Crystal  System  Theory  Remark  Result
Si2H6* + Cl* → SiH3SiH2* + HCl* on Si-terminated tetragonal WSi2(112)  -  harmonic transition-state theory on rev-vdW-DF2  this method missed its lab check on barriers; a lower path, on which other bonds change too, may exist  lg(k_f/s⁻¹) at 200 °C, site-normalised, unit coverages -2.0; lg(k_f/s⁻¹) at 300 °C, site-normalised, unit coverages 0.4; lg(k_f/s⁻¹) at 400 °C, site-normalised, unit coverages 2.1; lg(k_rev/s⁻¹) at 300 °C, site-normalised, unit coverages 5.1
hexagonal cadmium(II) selenide  carbon in an interstitial position  hybrid DFT (HSE06)  a lower state may be missing; spin-orbit coupling matters here, and is left out; this method missed its lab check  transition level (3+/+) above E_v 0.45 eV; transition level (3+/+) below E_c 1.13 eV; donor level (+/0) above E_v 1.06 eV; donor level (+/0) below E_c 0.52 eV
CHCHCHCHCCH adspecies on the Al termination of CuAl2(001) (theta phase)  -  r2SCAN+rVV10//rev-vdW-DF2  the same calculation in rev-vdW-DF2 missed its lab check  formation energy w.r.t. CH4(g) + H2(g) 6.86 eV
amorphous In-Ga-Zn oxide (In:Ga:Zn = 1:2:1)  In atom (bonded to 6 O; 3.49 Å from the defect) at an O vacancy (charge +2; the missing O was bonded to 1 Ga and 3 Zn; nearest metals Zn at 2.2 Å, Zn at 2.4 Å, Ga at 2.7 Å, Zn at 2.9 Å and In at 3.5 Å)  DFT (r2SCAN)  such values missed their lab check, which had only other elements; a learned potential made the glass  ¹¹⁵In C_Q -98 MHz; η (EFG) 0.89